DFT results

YNi5 in P6/mmm / DFT (PBEsol) / unit cell dimension a 4.810 angstrom / c 3.901 angstrom / mass density 8.123 g/cm^3 / mean nearest-neighbour distance 2.458 angstrom / Ni–neighbour distance averaged over the 6 closest atoms 2.396 angstrom; vs expt.: a = 4.891, c = 3.961 Å (CaCu5 type), density 7.76 g/cm³ (CaCu5 type, X-ray density from lattice constants)
Au1 Cd2 Cu1 Pb2 in F222, (110) surface plane, 9.5 Å film / DFT (PBE) / mean nearest-neighbour distance 2.733 angstrom / height difference between the highest and lowest nuclei in the film 8.939 angstrom / minimum distance between any two atoms 2.600 angstrom
CaMnBi2 in P4/nmm, (100) surface, 6.8 Å film / DFT (PBE) (remark: not the ground state) / specific surface energy 0.56 J/m^2
ordered In0.5Ga0.5Te in Pm, ultrathin sheet, 1 layer / hybrid DFT (HSE06) / E_vac − E_CBM 3.60 eV
C3 Ta1 Zr2 in P-3m1, (10-10) surface plane, 11.2 Å film / DFT (r2SCAN) / WF 3.57 eV
hcp Ru, (10-10) surface plane, 14.1 Å film / RPBE / WF 4.35 eV; vs expt.: work function 4.6 eV (single crystal, (10-10) face, recommended from several methods)
ordered Cs0.5Rb0.5F in R-3m, (11-20) surface plane, 4.2 Å film / WC (remark: doubtful: it includes the strain energy of another functional's geometry) / specific surface energy 0.20 J/m^2
Fe1 Mn1 P2 S6 in C2 / rev-vdW-DF2 / unit cell dimension a 5.905 angstrom / b 10.22 angstrom / c 6.599 angstrom / mass density 3.194 g/cm^3 / mean nearest-neighbour distance 2.140 angstrom / angle between the a and c axes of the conventional cell 107.5 deg